Calculated properties

| compound | system | functional | remark | defect magnetic moment μ in the q = -2 state [Bohr magnetons] |
|---|---|---|---|---|
| sapphire (Al2O3) | Cl-Zr pair (Cl_O–Zr_Al) | HSE06 | Cl_O–Zr_Al(-2) has rearranged away from the named sites; the host may rearrange around Cl_O–Zr_Al(-2); another spin is within 0.1 eV | 0 |